RuIr₂Si (Pnma, no. 62) by r²SCAN => heat of formation -0.3 eV/atom
TlZnF3 (Pm-3m) by HSE => calculated lowest direct bandgap 5.22 eV